Simulation summary

Task: estimate the scalar-relativistic ωB97M-V result for a neutral Pd atom interacting with a neutral Re atom in vacuum (lowest electronic state found, relative to the separated-atom limit) (remark: not checked against measurements; lacks spin-orbit coupling, which matters here).
Answer: energy relative to the separated atoms at R = 1.1 Å 149.6 eV, energy relative to the separated atoms at R = 1.2 Å 92.06 eV, energy relative to the separated atoms at R = 1.3 Å 56.74 eV, energy relative to the separated atoms at R = 1.4 Å 35.01 eV, energy relative to the separated atoms at R = 1.5 Å 21.71 eV and energy relative to the separated atoms at R = 1.6 Å 13.65 eV

Task: estimate the scalar-relativistic MP2 result for a neutral Cr atom interacting with a neutral Zn atom in vacuum (lowest electronic state found, relative to the separated-atom limit) (remark: not checked against measurements).
Answer: energy relative to the separated atoms at R = 0.25 Å 7781.3 eV, energy relative to the separated atoms at R = 0.3 Å 5035.2 eV, energy relative to the separated atoms at R = 0.35 Å 3443.9 eV, energy relative to the separated atoms at R = 0.4 Å 2444.5 eV, energy relative to the separated atoms at R = 0.45 Å 1690.5 eV and energy relative to the separated atoms at R = 0.5 Å 1187.3 eV

Q: What does scalar-relativistic CCSD(T) give for a neutral H atom interacting with a neutral Rb atom in vacuum (lowest electronic state found, relative to the separated-atom limit) (remark: not checked against measurements)?
A: The energy relative to the separated atoms at R = 0.05 Å is 7143.5 eV, the energy relative to the separated atoms at R = 0.07 Å is 4477.3 eV, the energy relative to the separated atoms at R = 0.1 Å is 2630.1 eV, the energy relative to the separated atoms at R = 0.125 Å is 1834.7 eV, the energy relative to the separated atoms at R = 0.15 Å is 1335.4 eV and the energy relative to the separated atoms at R = 0.2 Å is 769.3 eV.

Q: What does scalar-relativistic ωB97M-V give for a neutral C atom interacting with a neutral Xe atom in vacuum (lowest electronic state found, relative to the separated-atom limit) (remark: not checked against measurements)?
A: The energy relative to the separated atoms at R = 0.45 Å is 944.4 eV, the energy relative to the separated atoms at R = 0.5 Å is 708.2 eV, the energy relative to the separated atoms at R = 0.6 Å is 410.6 eV, the energy relative to the separated atoms at R = 0.7 Å is 250.8 eV, the energy relative to the separated atoms at R = 0.8 Å is 162.3 eV and the energy relative to the separated atoms at R = 0.9 Å is 108.7 eV.

Task: estimate the scalar-relativistic LDA result for a neutral S atom interacting with a neutral Zr atom in vacuum (lowest electronic state found, relative to the separated-atom limit) (remark: not checked against measurements).
Answer: energy relative to the separated atoms at R = 0.2 Å 11582.8 eV, energy relative to the separated atoms at R = 0.25 Å 7085.0 eV, energy relative to the separated atoms at R = 0.3 Å 4627.7 eV, energy relative to the separated atoms at R = 0.35 Å 3204.4 eV, energy relative to the separated atoms at R = 0.4 Å 2309.0 eV and energy relative to the separated atoms at R = 0.45 Å 1658.5 eV

Task: estimate the scalar-relativistic LDA result for a neutral O atom interacting with a neutral Sr atom in vacuum (lowest electronic state found, relative to the separated-atom limit) (remark: not checked against measurements).
Answer: energy relative to the separated atoms at R = 1.6 Å -4.269 eV

Q: What does scalar-relativistic PBE0 give for a neutral P atom interacting with a neutral Te atom in vacuum (lowest electronic state found, relative to the separated-atom limit) (remark: not checked against measurements)?
A: The energy relative to the separated atoms at R = 0.25 Å is 8244.3 eV, the energy relative to the separated atoms at R = 0.3 Å is 5504.9 eV, the energy relative to the separated atoms at R = 0.35 Å is 3789.1 eV, the energy relative to the separated atoms at R = 0.4 Å is 2664.9 eV, the energy relative to the separated atoms at R = 0.45 Å is 1929.4 eV and the energy relative to the separated atoms at R = 0.5 Å is 1439.2 eV.

Q: What does scalar-relativistic LDA give for an isolated pair of neutral Tc and Rh atoms (lowest electronic state found, relative to the separate atoms) (remark: not checked against measurements)?
A: The energy relative to the separated atoms at R = 0.7 Å is 923.2 eV, the energy relative to the separated atoms at R = 0.8 Å is 532.8 eV, the energy relative to the separated atoms at R = 0.9 Å is 309.0 eV, the energy relative to the separated atoms at R = 1 Å is 182.1 eV, the energy relative to the separated atoms at R = 1.1 Å is 107.8 eV and the energy relative to the separated atoms at R = 1.2 Å is 62.64 eV.

Task: estimate the scalar-relativistic Hartree-Fock result for a neutral H atom interacting with a neutral F atom in vacuum (lowest electronic state found, relative to the separated-atom limit) (remark: not checked against measurements).
Answer: energy relative to the separated atoms at R = 0.05 Å 1932.2 eV, energy relative to the separated atoms at R = 0.07 Å 1247.9 eV, energy relative to the separated atoms at R = 0.1 Å 761.5 eV, energy relative to the separated atoms at R = 0.125 Å 546.3 eV, energy relative to the separated atoms at R = 0.15 Å 408.1 eV and energy relative to the separated atoms at R = 0.2 Å 243.4 eV

Q: What does scalar-relativistic MP2 give for a neutral Be atom interacting with a neutral Fe atom in vacuum (lowest electronic state found, relative to the separated-atom limit) (remark: not checked against measurements; less sure, as one determinant describes the pair poorly; far from CCSD(T), as second order isn't enough)?
A: The energy relative to the separated atoms at R = 1.5 Å is 0.811 eV.

Task: estimate the scalar-relativistic MP2 result for a neutral Co atom interacting with a neutral Hf atom in vacuum (lowest electronic state found, relative to the separated-atom limit) (remark: not checked against measurements; lacks spin-orbit coupling, which matters here; less sure, as one determinant describes the pair poorly).
Answer: energy relative to the separated atoms at R = 1 Å 118.2 eV and energy relative to the separated atoms at R = 1.1 Å 66.63 eV

Task: estimate the scalar-relativistic MP2 result for a neutral In atom interacting with a neutral Au atom in vacuum (lowest electronic state found, relative to the separated-atom limit) (remark: not checked against measurements).
Answer: energy relative to the separated atoms at R = 1.5 Å 35.22 eV, energy relative to the separated atoms at R = 1.6 Å 21.38 eV, energy relative to the separated atoms at R = 1.8 Å 6.413 eV, energy relative to the separated atoms at R = 2 Å 0.120 eV, energy relative to the separated atoms at R = 2.2 Å -2.370 eV and energy relative to the separated atoms at R = 2.4 Å -3.191 eV